First-principles data

formula, space group, case, functional, result
Pt7Sn8MoS8, "P1, No. 1", -, DFT (r2SCAN), largest atomic magnetic moment 1.11 μ_B; magnetization 0.00 T; ferromagnetic stabilization energy relative to the lowest competing magnetic order -20 meV per magnetic atom
ZrAl2Ge, "I4/mmm, No. 139", (1 0 1) slab, DFT (r2SCAN), surface formation energy 1.28 J m-2